- W(N₃)₆ in P3̄: G0W0@r2SCAN (with r2SCAN's spin-orbit coupling added) theoretical spin-orbit-corrected G0W0 minimum direct gap 3.50 eV, theoretical minimum direct gap minus fundamental gap from G0W0 with spin-orbit coupling 0.02 eV
- NaSbTe₂ in R3̄m: r2SCAN incompressibility 31 GPa
- ScWB₃(111) surface in Cmcm: r2SCAN surface energy γ 2.7 J m-2
- TiVC₂(101̄4) surface in R3̄m: PBEsol surface energy γ 1.6 J m-2
- Sr2CaMoO6 in P21/c, (010) surface: r2SCAN surface energy γ 1.1 J m-2
- Ag2S3 in Fdd2, Sb on S's site: r2SCAN, against HSE06's band edges donor depth below Ec 1.76 eV, acceptor ionization energy 0.77 eV, energy separation between the deepest defect level and the nearest band edge 0.77 eV, defect-related photoluminescence (PL) peak energy 0.98 eV, classical capture barrier height in the configuration coordinate diagram 1.14 eV
- K₂LiFeO₃ in Cmme: r2SCAN+U incompressibility 61 GPa
- orthorhombic perovskite GdGaO₃, point defect Coᵢ: r2SCAN relaxation volume of one Co interstitial 21.4 Å³, change in total cell magnetisation on addition of one cobalt atom 1 μ_B
- Ba₆YO₇ in R3̄: r2SCAN+rVV10 density 6.22 g/cm³, energy relative to competing phases 17 meV/atom, cohesive energy (E_coh) 5.61 eV atom⁻¹, DOS(EF) 0.17 per eV per atom
- Ca₂ZnO₃ in C2/c: r2SCAN incompressibility 96 GPa
- Sc2SbTe in P63/mmc, (0001) surface, sites: 1: RPA, on RPBE's structures RPA adsorption energy of H -1.00 eV, adsorption energy of CO in the random phase approximation -3.45 eV, RPA adsorption energy of H relative to that of CO 2.45 eV
- La₂Sc₂O₅ in Imma: r2SCAN+rVV10 mean atomic volume 14 A^3/atom